Calculated properties

Q: What does HSE06 hybrid DFT give for the (100) face of Ag2 Ba2 Se5 Th1 in C2/m, monoclinic (19.0 Å thin film)?
A: The γ_surf is 0.46 J m-2.

Task: estimate the r2SCAN meta-GGA result for the (001) face of Mo2 Nb3 W1 in Imma, orthorhombic (6.8 Å thin film).
Answer: γ_surf 2.94 J m-2

Q: What does DFT (PBEsol) give for the (10-10) face of As1 Os1 Zr1 in P-62m, hexagonal (17.0 Å thin film)?
A: The γ_surf is 2.31 J m-2.

Task: estimate the HSE12 result for the (10-10) surface of BaLa2Se3 in P-3m1 (11.3 Å film) (remark: doubtful: it includes the strain energy of another functional's geometry).
Answer: γ_surf 1.06 J m-2

Q: What does DFT (PBEsol) give for the (100) face of Si4 Ti1 Zr1 in Pmma, orthorhombic (3.6 Å thin film)?
A: The γ_surf is 1.82 J m-2.

Task: estimate the r2SCAN meta-GGA result for the (0001) face of Pt3 V1 in P6₃/mmc, hexagonal (8.9 Å thin film).
Answer: γ_surf 1.77 J m-2

Task: estimate the r2SCAN meta-GGA result for the (11-20) face of Cd1 Hg1 Te2 in P3m1, trigonal (4.6 Å thin film).
Answer: γ_surf 0.16 J m-2

Q: What does DFT (PBEsol) give for the (110) face of Al2 Ru3 Ti1 in P4/mmm, tetragonal (8.5 Å thin film)?
A: The γ_surf is 2.61 J m-2.

Task: estimate the DFT (PBEsol) result for the (11-20) surface of LuAgSn in P63mc (9.2 Å film).
Answer: γ_surf 1.29 J m-2

Q: What does DFT (PBEsol) give for the (110) face of Mo1 Nb2 V1 in F-43m, cubic (4.5 Å thin film)?
A: The γ_surf is 2.53 J m-2.

Q: What does DFT (PBEsol) give for the (10-10) face of Ga3 Pt1 Sn2 Y3 in P-62m, hexagonal (6.3 Å thin film)?
A: The γ_surf is 0.94 J m-2.

Task: estimate the HISS+SOC result for the (100) face of F1 Hf1 S2 Tl1 in P2₁/m, monoclinic (15.0 Å thin film) (remark: doubtful: it includes the strain energy of another functional's geometry).
Answer: γ_surf 0.12 J m-2

Q: What does HSE06 hybrid DFT give for the (110) face of La4 Sr1 in I4/mmm, tetragonal (7.8 Å thin film) (remark: doubtful: it includes the strain energy of another functional's geometry)?
A: The γ_surf is 0.63 J m-2.

Task: estimate the PET-OMAD-S (machine-learned potential) result for the (0001) surface of Pt3In in P63/mmc (9.2 Å film).
Answer: γ_surf 1.35 J m-2

Task: estimate the BLYP result for the (11-20) face of Ca1 O3 Sn1 in R-3, rhombohedral (11.0 Å thin film) (remark: doubtful: it includes the strain energy of another functional's geometry).
Answer: γ_surf 0.94 J m-2

Task: estimate the r2SCAN meta-GGA result for the (110) face of Fe1 Pt1 Sc2 in P4/mmm, tetragonal (4.5 Å thin film).
Answer: γ_surf 1.67 J m-2

Q: What does DFT (PBEsol) give for the (010) surface of MoIr5 in C2/m (7.7 Å film)?
A: The γ_surf is 3.47 J m-2.

Q: What does r2SCAN meta-GGA give for the (0001) face of Rh3 Ta1 in P6₃/mmc, hexagonal (13.3 Å thin film)?
A: The γ_surf is 2.60 J m-2.

Q: What does HSE12s give for the (101) face of Mg1 Pt2 Ti2 in P4/mbm, tetragonal (9.6 Å thin film) (remark: doubtful: it includes the strain energy of another functional's geometry)?
A: The γ_surf is 1.87 J m-2.

Task: estimate the PET-OMat-S (machine-learned potential) result for the (100) face of Br2 Cl2 Cu1 Rb2 in Cmce, orthorhombic (8.1 Å thin film).
Answer: γ_surf 0.05 J m-2

Task: estimate the HISS result for the (10-10) face of Pd2 Y3 Zn1 in P-3m1, trigonal (4.3 Å thin film) (remark: doubtful: it includes the strain energy of another functional's geometry).
Answer: γ_surf 1.18 J m-2

Q: What does HSE06 hybrid DFT give for the (001) surface of BaY3Ru in Pmma (6.6 Å film) (remark: doubtful: it includes the strain energy of another functional's geometry)?
A: The γ_surf is 0.54 J m-2.

Q: What does DFT (PBEsol) give for the (10-10) face of La2 Pd6 Sn1 in P-3m1, trigonal (9.9 Å thin film)?
A: The γ_surf is 1.36 J m-2.

Task: estimate the r²SCAN+D3(BJ)-ATM result for the (10-10) face of Li1 Na1 S4 Ta2 in P-3m1, trigonal (11.6 Å thin film).
Answer: γ_surf 1.65 J m-2